| crystal | space group | case | functional | remark | result |
|---|---|---|---|---|---|
| stannite SnHgCu2Se4 | I-42m, tetragonal | Ga-on-Sn substitution (Ga_Sn), substitution level 1/4 | DFT-PBEsol | - | calculated energy gap between occupied and unoccupied states 0.000 eV |
| Cs4RuO4 | I4/m | S substituting for O, 1 in 16 | DFT-PBEsol | not the ground state | calculated energy gap between occupied and unoccupied states 0.269 eV |
| Ca3SiO | Imma | Te substituting for Si, 1 in 6 | DFT-PBEsol | - | calculated energy gap between occupied and unoccupied states 0.000 eV |
| In2AsBi | I-42d, tetragonal | Ga-on-In substitution (Ga_In), substitution level 1/16 | mBEEF | - | calculated energy gap between occupied and unoccupied states 0.037 eV |
| Cr5NaSe8 | C2/m, monoclinic | neutral Se self-interstitial (Se_i), calculated in a cell of 28 atoms | DFT-PBEsol | - | calculated energy gap between occupied and unoccupied states 0.000 eV |
| Bi2SbSe3 | P-3m1 | As substituting for Bi (site 2 of 2), 1 in 12 | r2SCAN+D3(BJ) | - | calculated energy gap between occupied and unoccupied states 0.000 eV |
| Al3P2As | P-4m2, tetragonal | neutral Al vacancy defect (Vac_Al) (site 2 of 4), calculated in a cell of 48 atoms | DFT-PBEsol | - | calculated energy gap between occupied and unoccupied states 0.000 eV |
| AlGa2InSb4 | P-4m2, tetragonal | Pb-on-In substitution (Pb_In), substitution level 1/4 | DFT (LDA) | - | calculated energy gap between occupied and unoccupied states 0.000 eV |
| calcium strontium orthosilicate (SrCaSiO4) | P2_1/m, monoclinic | Sb-on-Si substitution (Sb_Si), substitution level 1/4 | GW (G0W0 from r2SCAN) | - | calculated energy gap between occupied and unoccupied states 2.876 eV |
| Y3MnAlS7 | P63 | P substituting for S (site 3 of 3), 1 in 14 | DFT-PBEsol | not the ground state; doubtful: the moment doesn't fit the electron count, so bands are partly filled on this k-mesh | calculated energy gap between occupied and unoccupied states 0.000 eV |
| chalcopyrite cadmium tin phosphide | - | Te-on-P substitution (Te_P), substitution level 1/16 | optB86b-vdW | - | calculated energy gap between occupied and unoccupied states 0.000 eV |
| Al2In2PAs3 | P-4m2, tetragonal | Sn-on-P substitution (Sn_P), substitution level 1/4 | DFT-HSE06 | - | calculated energy gap between occupied and unoccupied states 0.000 eV |
| CrLaS3 | Pnma, orthorhombic | P-on-S substitution (P_S) (next to 2 Cr), substitution level 1/24 | r2SCAN+rVV10 | - | calculated energy gap between occupied and unoccupied states 0.074 eV |
| PbCdSn2Se4 | Pmmm | - | DFT-HSE06 | - | calculated energy gap between occupied and unoccupied states 0.000 eV |
| cubic antiperovskite Ca3GeO | - | As-on-Ge substitution (As_Ge), substitution level 1/8 | DFT-PBEsol | - | calculated energy gap between occupied and unoccupied states 0.000 eV |
| InGa5S6 | P3m1 | Zn substituting for In, 1 in 4 | HSE06+D3(BJ) | doubtful: the k-mesh, or the interpolation on it, may be too coarse | calculated energy gap between occupied and unoccupied states 0.109 eV |
| palmierite-type strontium orthovanadate | - | Rh-on-Sr substitution (Rh_Sr) (10-fold site), substitution level 1/6 | BLYP | - | calculated energy gap between occupied and unoccupied states 0.322 eV |
| ZnCd3S3Se | Amm2, orthorhombic | neutral Cd self-interstitial (Cd_i), calculated in a cell of 32 atoms | PBEsol+U | - | calculated energy gap between occupied and unoccupied states 0.248 eV |
| In8P3As5 | R3m, rhombohedral | neutral P vacancy defect (Vac_P) (site 1 of 3), calculated in a cell of 48 atoms | DFT-HSE06 | doubtful: the moment doesn't fit the electron count, so bands are partly filled on this k-mesh | calculated energy gap between occupied and unoccupied states 0.000 eV; net spin magnetisation per cell 0.883 μB; maximum local spin moment 0.086 μB |
| CsAu3S2 | P-3m1 | P substituting for S, 1 in 12 | B3LYP | - | calculated energy gap between occupied and unoccupied states 1.724 eV; net spin magnetisation per cell 1 μB; maximum local spin moment 0.266 μB |
| Pb8S7Se | Cmmm, orthorhombic | - | DFT-PBEsol | - | calculated energy gap between occupied and unoccupied states 0.147 eV; calculated widest DOS gap near the Fermi level EF 0.275 eV |
| SnAu4Sr | F-43m, cubic | Li-on-Au substitution (Li_Au), substitution level 1/16 | DFT-HSE06 | - | calculated energy gap between occupied and unoccupied states 0.000 eV |
| GaSc3N4 | Pmmm, orthorhombic | Si-on-N substitution (Si_N) (site 4 of 5), x_Si = 12.5% | DFT-HSE06 | - | calculated energy gap between occupied and unoccupied states 0.000 eV |
| Ge9Si | I-4 | neutral H interstitial, 40-atom cell | GFN1-xTB (tight binding) | - | calculated energy gap between occupied and unoccupied states 0.000 eV |